HSE predicts that PbCd3Se4 (No. 221) has a calculated band gap of 0.00 eV.
r2SCAN+SOC gives AlCu2Hf2SiAs2 (No. 115) an average DOS within approximately ±0.2 eV of the Fermi level of 0.225 states/eV per atom.
SevenNet-0 (machine-learned potential) predicts that Ga2Mn2Y (No. 129) (remark: without LO-TO splitting) has a highest Γ-point phonon frequency of 239 cm⁻¹.
HSE gives PdNa2O3 (No. 12) a calculated smallest direct gap of 2.834 eV.
PET-OMat-S (machine-learned potential) predicts that NbRuCoGa (F-43m) has a v_L (polycrystal) of 5.467 km s⁻¹, a shear sound speed (polycrystalline) of 2.550 km s⁻¹ and a Debye temperature derived from elastic moduli of 352.4 K.
rev-vdW-DF2 gives Mo2PtSe2Te4 (No. 187) (+2% biaxial strain in the (0001) plane) a volume per atom of 25.7 Å³ per atom.
HSE predicts that Nb3Al2Mo4 (P-3m1) (-3% uniaxial strain along [1-100]) has a total energy per atom referenced to zero strain of 7.836 meV per atom and a uniaxial tensile stress (negative in compression) of -5.736 GPa.
BLYP gives C54 TiSi2 (Fddd) a calculated band gap of 0.00 eV. As measured, it has a band gap of 0 eV (face-centred orthorhombic, a metal, no gap).